{"compound": "gaseous InFI2", "system": "name: fluorodiiodoindium", "method": "binary-encounter-Bethe (BEB) theory on Hartree-Fock orbitals with an ωB97M-V threshold", "remark": "not checked against measurements", "Maxwellian EII rate coefficient at kT_e = 2 eV [m³/s]": 4.9e-16, "Maxwellian EII rate coefficient at kT_e = 3 eV [m³/s]": 3.9e-15, "Maxwellian EII rate coefficient at kT_e = 5 eV [m³/s]": 2.4e-14, "Maxwellian EII rate coefficient at kT_e = 10 eV [m³/s]": 1.1e-13}
{"compound": "gaseous c-C5F8", "system": "name: octafluorocyclopentene", "method": "binary-encounter-Bethe (BEB) theory on Hartree-Fock orbitals with an ωB97M-V threshold", "remark": "not checked against measurements", "Maxwellian EII rate coefficient at kT_e = 2 eV [m³/s]": 4.3e-17, "Maxwellian EII rate coefficient at kT_e = 3 eV [m³/s]": 5.1e-16, "Maxwellian EII rate coefficient at kT_e = 5 eV [m³/s]": 5.3e-15, "Maxwellian EII rate coefficient at kT_e = 10 eV [m³/s]": 4.6e-14}
{"compound": "gaseous Te2", "system": "name: ditellurium", "method": "binary-encounter-Bethe (BEB) theory on Hartree-Fock orbitals with an ωB97M-V threshold", "remark": "not checked against measurements; its ionization threshold is unsure", "Maxwellian EII rate coefficient at kT_e = 2 eV [m³/s]": 1.5e-15, "Maxwellian EII rate coefficient at kT_e = 3 eV [m³/s]": 8e-15, "Maxwellian EII rate coefficient at kT_e = 5 eV [m³/s]": 3.5e-14, "Maxwellian EII rate coefficient at kT_e = 10 eV [m³/s]": 1.3e-13}
{"compound": "gaseous SnH2F", "system": "name: fluorodihydridotin", "method": "binary-encounter-Bethe (BEB) theory on Hartree-Fock orbitals with an ωB97M-V threshold", "remark": "not checked against measurements", "Maxwellian EII rate coefficient at kT_e = 2 eV [m³/s]": 2e-16, "Maxwellian EII rate coefficient at kT_e = 3 eV [m³/s]": 1.4e-15, "Maxwellian EII rate coefficient at kT_e = 5 eV [m³/s]": 8.1e-15, "Maxwellian EII rate coefficient at kT_e = 10 eV [m³/s]": 4e-14}
{"compound": "gaseous PtO", "system": "name: platinum monoxide", "method": "binary-encounter-Bethe (BEB) theory on Hartree-Fock orbitals with an ωB97M-V threshold", "remark": "not checked against measurements; Hartree-Fock's electronic state may differ from DFT's", "Maxwellian EII rate coefficient at kT_e = 2 eV [m³/s]": 2.1e-16, "Maxwellian EII rate coefficient at kT_e = 3 eV [m³/s]": 1.7e-15, "Maxwellian EII rate coefficient at kT_e = 5 eV [m³/s]": 1.1e-14, "Maxwellian EII rate coefficient at kT_e = 10 eV [m³/s]": 5.3e-14}
{"compound": "gaseous AlMe2(OiPr)", "system": "name: isopropoxodimethylaluminium (DMAI)", "method": "binary-encounter-Bethe (BEB) theory on Hartree-Fock orbitals with an ωB97M-V threshold", "remark": "not checked against measurements", "Maxwellian EII rate coefficient at kT_e = 2 eV [m³/s]": 3e-16, "Maxwellian EII rate coefficient at kT_e = 3 eV [m³/s]": 2.8e-15, "Maxwellian EII rate coefficient at kT_e = 5 eV [m³/s]": 2e-14, "Maxwellian EII rate coefficient at kT_e = 10 eV [m³/s]": 1.2e-13}
{"compound": "gaseous ReO(OMe)", "system": "name: methoxooxorhenium", "method": "binary-encounter-Bethe (BEB) theory on Hartree-Fock orbitals with an ωB97M-V threshold", "remark": "not checked against measurements; Hartree-Fock's electronic state may differ from DFT's", "Maxwellian EII rate coefficient at kT_e = 2 eV [m³/s]": 3.2e-16, "Maxwellian EII rate coefficient at kT_e = 3 eV [m³/s]": 2.3e-15, "Maxwellian EII rate coefficient at kT_e = 5 eV [m³/s]": 1.4e-14, "Maxwellian EII rate coefficient at kT_e = 10 eV [m³/s]": 6.9e-14}
{"compound": "gaseous InMe2(SMe)", "system": "name: (methanethiolato)dimethylindium", "method": "binary-encounter-Bethe (BEB) theory on Hartree-Fock orbitals with an ωB97M-V threshold", "remark": "not checked against measurements", "Maxwellian EII rate coefficient at kT_e = 2 eV [m³/s]": 7.3e-16, "Maxwellian EII rate coefficient at kT_e = 3 eV [m³/s]": 4.9e-15, "Maxwellian EII rate coefficient at kT_e = 5 eV [m³/s]": 2.7e-14, "Maxwellian EII rate coefficient at kT_e = 10 eV [m³/s]": 1.3e-13}
{"compound": "gaseous Co(SiCl3)(CO)3", "system": "name: tricarbonyl(trichlorosilyl)cobalt", "method": "binary-encounter-Bethe (BEB) theory on Hartree-Fock orbitals with an ωB97M-V threshold", "remark": "not checked against measurements; its ionization threshold is unsure; Hartree-Fock's electronic state may differ from DFT's", "Maxwellian EII rate coefficient at kT_e = 2 eV [m³/s]": 4.9e-16, "Maxwellian EII rate coefficient at kT_e = 3 eV [m³/s]": 3.4e-15, "Maxwellian EII rate coefficient at kT_e = 5 eV [m³/s]": 2.2e-14, "Maxwellian EII rate coefficient at kT_e = 10 eV [m³/s]": 1.2e-13}
{"compound": "gaseous GeHF2", "system": "name: difluorogermyl radical", "method": "binary-encounter-Bethe (BEB) theory on Hartree-Fock orbitals with an ωB97M-V threshold", "remark": "not checked against measurements", "Maxwellian EII rate coefficient at kT_e = 2 eV [m³/s]": 6.4e-17, "Maxwellian EII rate coefficient at kT_e = 3 eV [m³/s]": 5.6e-16, "Maxwellian EII rate coefficient at kT_e = 5 eV [m³/s]": 4.1e-15, "Maxwellian EII rate coefficient at kT_e = 10 eV [m³/s]": 2.6e-14}
{"compound": "gaseous InI3", "system": "name: indium triiodide", "method": "binary-encounter-Bethe (BEB) theory on Hartree-Fock orbitals with an ωB97M-V threshold", "remark": "not checked against measurements", "Maxwellian EII rate coefficient at kT_e = 2 eV [m³/s]": 8.7e-16, "Maxwellian EII rate coefficient at kT_e = 3 eV [m³/s]": 6.6e-15, "Maxwellian EII rate coefficient at kT_e = 5 eV [m³/s]": 3.8e-14, "Maxwellian EII rate coefficient at kT_e = 10 eV [m³/s]": 1.7e-13}
{"compound": "gaseous Zn(EtCp)", "system": "name: (ethylcyclopentadienyl)zinc", "method": "binary-encounter-Bethe (BEB) theory on Hartree-Fock orbitals with an ωB97M-V threshold", "remark": "not checked against measurements", "Maxwellian EII rate coefficient at kT_e = 2 eV [m³/s]": 1.1e-15, "Maxwellian EII rate coefficient at kT_e = 3 eV [m³/s]": 6.4e-15, "Maxwellian EII rate coefficient at kT_e = 5 eV [m³/s]": 3.2e-14, "Maxwellian EII rate coefficient at kT_e = 10 eV [m³/s]": 1.4e-13}
{"compound": "gaseous ZnMe(SiMe3)", "system": "name: methyl(trimethylsilyl)zinc", "method": "binary-encounter-Bethe (BEB) theory on Hartree-Fock orbitals with an ωB97M-V threshold", "remark": "not checked against measurements", "Maxwellian EII rate coefficient at kT_e = 2 eV [m³/s]": 6.3e-16, "Maxwellian EII rate coefficient at kT_e = 3 eV [m³/s]": 4.4e-15, "Maxwellian EII rate coefficient at kT_e = 5 eV [m³/s]": 2.6e-14, "Maxwellian EII rate coefficient at kT_e = 10 eV [m³/s]": 1.3e-13}
{"compound": "gaseous CoCl", "system": "name: cobalt monochloride", "method": "binary-encounter-Bethe (BEB) theory on Hartree-Fock orbitals with an ωB97M-V threshold", "remark": "not checked against measurements; its ionization threshold is unsure; Hartree-Fock's electronic state may differ from DFT's", "Maxwellian EII rate coefficient at kT_e = 2 eV [m³/s]": 3e-16, "Maxwellian EII rate coefficient at kT_e = 3 eV [m³/s]": 2.1e-15, "Maxwellian EII rate coefficient at kT_e = 5 eV [m³/s]": 1.2e-14, "Maxwellian EII rate coefficient at kT_e = 10 eV [m³/s]": 5.3e-14}
{"compound": "gaseous MoOCl(OiPr)", "system": "name: chloro(isopropoxo)oxomolybdenum", "method": "binary-encounter-Bethe (BEB) theory on Hartree-Fock orbitals with an ωB97M-V threshold", "remark": "not checked against measurements; Hartree-Fock's electronic state may differ from DFT's", "Maxwellian EII rate coefficient at kT_e = 2 eV [m³/s]": 2.6e-16, "Maxwellian EII rate coefficient at kT_e = 3 eV [m³/s]": 2.3e-15, "Maxwellian EII rate coefficient at kT_e = 5 eV [m³/s]": 1.8e-14, "Maxwellian EII rate coefficient at kT_e = 10 eV [m³/s]": 1e-13}
{"compound": "gaseous SiF2(OMe)", "system": "name: difluoro(methoxo)silicon", "method": "binary-encounter-Bethe (BEB) theory on Hartree-Fock orbitals with an ωB97M-V threshold", "remark": "not checked against measurements", "Maxwellian EII rate coefficient at kT_e = 2 eV [m³/s]": 1.1e-16, "Maxwellian EII rate coefficient at kT_e = 3 eV [m³/s]": 9e-16, "Maxwellian EII rate coefficient at kT_e = 5 eV [m³/s]": 6.5e-15, "Maxwellian EII rate coefficient at kT_e = 10 eV [m³/s]": 4.1e-14}
{"compound": "gaseous SiPh(OMe)3", "system": "name: trimethoxy(phenyl)silane", "method": "binary-encounter-Bethe (BEB) theory on Hartree-Fock orbitals with an ωB97M-V threshold", "remark": "not checked against measurements", "Maxwellian EII rate coefficient at kT_e = 2 eV [m³/s]": 6e-16, "Maxwellian EII rate coefficient at kT_e = 3 eV [m³/s]": 4.7e-15, "Maxwellian EII rate coefficient at kT_e = 5 eV [m³/s]": 3.1e-14, "Maxwellian EII rate coefficient at kT_e = 10 eV [m³/s]": 1.7e-13}
{"compound": "gaseous Nb(NtBu)Cl2", "system": "name: (tert-butylimido)dichloroniobium", "method": "binary-encounter-Bethe (BEB) theory on Hartree-Fock orbitals with an ωB97M-V threshold", "remark": "not checked against measurements; Hartree-Fock's electronic state may differ from DFT's", "Maxwellian EII rate coefficient at kT_e = 2 eV [m³/s]": 4.7e-16, "Maxwellian EII rate coefficient at kT_e = 3 eV [m³/s]": 3.9e-15, "Maxwellian EII rate coefficient at kT_e = 5 eV [m³/s]": 2.7e-14, "Maxwellian EII rate coefficient at kT_e = 10 eV [m³/s]": 1.5e-13}
{"compound": "gaseous Ge(allyl)Cl3", "system": "name: (allyl)trichlorogermane", "method": "binary-encounter-Bethe (BEB) theory on Hartree-Fock orbitals with an ωB97M-V threshold", "remark": "not checked against measurements", "Maxwellian EII rate coefficient at kT_e = 2 eV [m³/s]": 3e-16, "Maxwellian EII rate coefficient at kT_e = 3 eV [m³/s]": 2.9e-15, "Maxwellian EII rate coefficient at kT_e = 5 eV [m³/s]": 2.1e-14, "Maxwellian EII rate coefficient at kT_e = 10 eV [m³/s]": 1.2e-13}
{"compound": "gaseous MoCl4", "system": "name: molybdenum tetrachloride", "method": "binary-encounter-Bethe (BEB) theory on Hartree-Fock orbitals with an ωB97M-V threshold", "remark": "not checked against measurements; Hartree-Fock's electronic state may differ from DFT's", "Maxwellian EII rate coefficient at kT_e = 2 eV [m³/s]": 2.8e-16, "Maxwellian EII rate coefficient at kT_e = 3 eV [m³/s]": 2.5e-15, "Maxwellian EII rate coefficient at kT_e = 5 eV [m³/s]": 1.8e-14, "Maxwellian EII rate coefficient at kT_e = 10 eV [m³/s]": 1e-13}
{"compound": "gaseous Mo(MeCp)", "system": "name: (methylcyclopentadienyl)molybdenum", "method": "binary-encounter-Bethe (BEB) theory on Hartree-Fock orbitals with an ωB97M-V threshold", "remark": "not checked against measurements; Hartree-Fock's electronic state may differ from DFT's", "Maxwellian EII rate coefficient at kT_e = 2 eV [m³/s]": 2.3e-15, "Maxwellian EII rate coefficient at kT_e = 3 eV [m³/s]": 1e-14, "Maxwellian EII rate coefficient at kT_e = 5 eV [m³/s]": 4.2e-14, "Maxwellian EII rate coefficient at kT_e = 10 eV [m³/s]": 1.6e-13}
{"compound": "gaseous Ga(OiPr)2", "system": "name: diisopropoxogallium", "method": "binary-encounter-Bethe (BEB) theory on Hartree-Fock orbitals with an ωB97M-V threshold", "remark": "not checked against measurements", "Maxwellian EII rate coefficient at kT_e = 2 eV [m³/s]": 4.1e-16, "Maxwellian EII rate coefficient at kT_e = 3 eV [m³/s]": 3.2e-15, "Maxwellian EII rate coefficient at kT_e = 5 eV [m³/s]": 2.3e-14, "Maxwellian EII rate coefficient at kT_e = 10 eV [m³/s]": 1.3e-13}
{"compound": "gaseous Ge(CH2SiMe3)Cl3", "system": "name: trichloro(trimethylsilylmethyl)germane", "method": "binary-encounter-Bethe (BEB) theory on Hartree-Fock orbitals with an ωB97M-V threshold", "remark": "not checked against measurements", "Maxwellian EII rate coefficient at kT_e = 2 eV [m³/s]": 3.3e-16, "Maxwellian EII rate coefficient at kT_e = 3 eV [m³/s]": 3.6e-15, "Maxwellian EII rate coefficient at kT_e = 5 eV [m³/s]": 2.8e-14, "Maxwellian EII rate coefficient at kT_e = 10 eV [m³/s]": 1.7e-13}
{"compound": "gaseous Pd(OAc)2", "system": "name: bis(acetato)palladium", "method": "binary-encounter-Bethe (BEB) theory on Hartree-Fock orbitals with an ωB97M-V threshold", "remark": "not checked against measurements; Hartree-Fock's electronic state may differ from DFT's", "Maxwellian EII rate coefficient at kT_e = 2 eV [m³/s]": 2.4e-16, "Maxwellian EII rate coefficient at kT_e = 3 eV [m³/s]": 2.2e-15, "Maxwellian EII rate coefficient at kT_e = 5 eV [m³/s]": 1.6e-14, "Maxwellian EII rate coefficient at kT_e = 10 eV [m³/s]": 1e-13}